Calculated properties

Q: What does r2SCAN give for Sc$_2$Ga$_2$Al$_5$ (P4/mmm, tetragonal)?
A: The formation energy from the elements is -0.41 eV atom⁻¹.

Task: estimate the r2SCAN result for Sr$_6$Sn$_2$O (P2$_1$/c, monoclinic).
Answer: formation energy from the elements -1.13 eV atom⁻¹

Q: What does r2SCAN give for Sm$_2$O$_2$(CO$_3$) (C2/c, monoclinic)?
A: The formation energy from the elements is -3.05 eV atom⁻¹.

Q: What does r2SCAN give for Y$_5$Ni$_9$Ga$_3$ (P3m1, trigonal)?
A: The formation energy from the elements is -0.42 eV atom⁻¹.